{"formula": "AuInPd4", "sg": "C2/m", "xc": "r2SCAN+SOC", "N(E) within ~0.2 eV of E_F [states/eV per atom]": 0.417}
{"formula": "Ga2In6O8Pt", "sg": "Fm-3m", "case": "cadmium incorporated on the indium sublattice (CdIn), 1 in 12", "xc": "MS0", "remark": "doubtful: the moment doesn't fit the electron count, so bands are partly filled on this k-mesh", "total spin moment m_s of the cell [μ_B]": 0.778, "maximum local spin moment [μ_B]": 0.097}
{"formula": "BaSrO2", "sg": "Cmmm", "xc": "DFT-HSE06", "remark": "doubtful: two programs disagree under PBEsol", "cell volume per atom [A^3/atom]": 25}
{"formula": "B3Si", "sg": "Imma", "case": "Fe substituting for B (site 2 of 4), 1 in 48", "xc": "vdW-DF2", "total spin moment m_s of the cell [μ_B]": 1, "maximum local spin moment [μ_B]": 0.833}
{"formula": "AgGaPt2", "sg": "Fmmm", "xc": "DFT-r2SCAN", "lattice parameter a [Å]": 5.782, "cell length b [Å]": 5.780, "unit cell dimension c [Å]": 7.358, "theoretical density [g cm⁻³]": 15.33, "nearest-neighbor distance averaged over all atoms [Å]": 2.750, "average distance between Ag and its 12 nearest neighbours [Å]": 2.797}
{"formula": "F4In2Pb", "sg": "I4/mmm", "xc": "DFT-r2SCAN", "harmonic mean of the directional hole effective masses [m_e]": 1.729}
{"formula": "ordered ZrTa0.25Nb0.75N2", "sg": "Amm2", "case": "neutral niobium-site vacancy (VNb) (site 1 of 3), 32-atom cell", "xc": "DFT-HSE06", "N(E) within ~0.4 eV of E_F [states/eV per atom]": 0.306}
{"formula": "La2MgSi2", "sg": "P4/mbm", "case": "neutral lanthanum-site vacancy (VLa), 30-atom cell", "xc": "DFT-r2SCAN", "N(E) within ~0.4 eV of E_F [states/eV per atom]": 0.489}
{"formula": "FeAsO4", "sg": "C2", "xc": "DFT-PBEsol", "lattice parameter a [Å]": 7.460, "cell length b [Å]": 7.855, "unit cell dimension c [Å]": 5.276}
{"formula": "Au3Ca2Sr (101)", "sg": "P4/mmm", "case": "10.3 Å film", "xc": "WC", "surface energy per unit area [J/m^2]": 1.1}
{"formula": "NiTe", "sg": "R3m", "xc": "PBEsol+DMFT", "long-time d-shell moment in the paramagnet (maximum over sites) [μ_B]": 0.088, "largest instantaneous d-shell moment m_inst [μ_B]": 0.989, "quasiparticle mass renormalisation": 1.297}
{"formula": "CSi2 (110)", "sg": "I4_1/amd", "case": "8.0 Å film", "xc": "BLYP", "N(E) within ~0.2 eV of E_F [states/eV per atom]": 0.178}
{"formula": "Cu8Mg3Y", "sg": "Cm", "case": "manganese incorporated on the copper sublattice (MnCu) (site 1 of 4), 1 in 24", "xc": "DFT-HSE06", "N(E) within ~0.4 eV of E_F [states/eV per atom]": 0.381, "degree of spin polarisation around E_F [%]": 0.63, "total spin moment m_s of the cell [μ_B]": 4.711, "maximum local spin moment [μ_B]": 4.247}
{"formula": "ordered TlBr0.8I0.2 (110)", "sg": "I4/mmm", "case": "13.3 Å film", "xc": "DFT-HSE06", "calculated minimum vertical band gap [eV]": 3.112}
{"formula": "Al5GaInP7", "sg": "R3m", "case": "neutral aluminum-site vacancy (VAl) (site 4 of 5), 42-atom cell, from the pure elements", "xc": "DFT (LDA)", "remark": "doubtful: it includes the strain energy of another functional's geometry", "defect formation energy [eV]": 5.3}
{"formula": "Ge3NiY (100)", "sg": "Cmmm", "case": "8.1 Å film", "xc": "DFT-HSE06", "N(E) within ~0.2 eV of E_F [states/eV per atom]": 0.368}
{"formula": "LuNaPo2 (11-20)", "sg": "R-3m", "case": "8.8 Å film", "xc": "optPBE-vdW", "conduction band minimum below the vacuum level [eV]": 3.6}
{"formula": "AsB3P2 (11-20)", "sg": "P3m1", "case": "6.5 Å film", "xc": "PET-OMat-S (machine-learned potential)", "surface energy per unit area [J/m^2]": 1.7}
{"formula": "As3Ga5NP", "sg": "Imm2", "xc": "DFT-PBEsol", "cell volume per atom [A^3/atom]": 19}
{"formula": "CaNi5Sc4 (110)", "sg": "P4/mmm", "case": "6.7 Å film", "xc": "DFT-r2SCAN", "nearest-neighbor distance averaged over all atoms [Å]": 2.624, "z_max − z_min of the slab's atomic positions [Å]": 5.247, "shortest interatomic distance d_min [Å]": 2.448}
{"formula": "CrMo8W2 (001)", "sg": "C2/m", "case": "13.4 Å film", "xc": "HSE12", "N(E) within ~0.2 eV of E_F [states/eV per atom]": 0.466}
{"formula": "Ca2RuAgO6", "sg": "R3", "xc": "r2SCAN+D3(BJ)-ATM", "maximum local spin moment [μ_B]": 1.248}
{"formula": "Co2P2Zr (11-20)", "sg": "P-3m1", "case": "3.6 Å film", "xc": "PBEsol+DMFT", "long-time d-shell moment in the paramagnet (maximum over sites) [μ_B]": 0.593, "largest instantaneous d-shell moment m_inst [μ_B]": 1.479, "quasiparticle mass renormalisation": 1.851}
{"formula": "As3Ca2Zn2", "sg": "P-1", "case": "neutral calcium-site vacancy (VCa) (10-fold site), 28-atom cell, from the pure elements", "xc": "PET-OMAD-S (machine-learned potential)", "defect formation energy [eV]": 3.8}
{"formula": "S2Se2Y3 (001)", "sg": "C2/m", "case": "6.8 Å film", "xc": "BEEF-vdW", "N(E) within ~0.2 eV of E_F [states/eV per atom]": 0.391}
{"formula": "AlY", "case": "(001) surface slab, about 11 Å thick, with Ga for the outermost Al", "xc": "DFT-r2SCAN", "calculated band gap [eV]": 0.0}
{"formula": "Fe4GaZn (010)", "sg": "C2/m", "case": "8.1 Å film", "xc": "DFT-r2SCAN", "work function Φ [eV]": 4.7}
{"formula": "In8TeS2Se5", "sg": "P3m1", "xc": "r2SCAN+D3(BJ)", "lattice parameter a [Å]": 4.023, "unit cell dimension c [Å]": 33.78}
{"formula": "CoLaO6Po (11-20)", "sg": "P312", "case": "10.4 Å film", "xc": "DFT-PBEsol", "nearest-neighbor distance averaged over all atoms [Å]": 1.912, "z_max − z_min of the slab's atomic positions [Å]": 9.489, "shortest interatomic distance d_min [Å]": 1.669}
{"formula": "CsLi2BaBr5", "sg": "P4/mmm", "case": "Gd substituting for Ba, 1 in 4", "xc": "r2SCANh", "calculated max. energy gap near E_F [eV]": 4.021, "total spin moment m_s of the cell [μ_B]": 8, "maximum local spin moment [μ_B]": 7.200}
{"formula": "Ti3TaC2", "sg": "P63/mmc", "case": "P substituting for C, 1 in 16", "xc": "DFT-PBEsol", "substitutional energy [eV]": 1.2}
{"formula": "ordered In0.875Ga0.125P0.5As0.5", "sg": "Pmm2", "case": "neutral antisite indium on the phosphorus sublattice (InP) (next to 1 Ga and 3 In), 32-atom cell, from the pure elements", "xc": "DFT-r2SCAN", "remark": "doubtful", "defect formation energy [eV]": 2.3}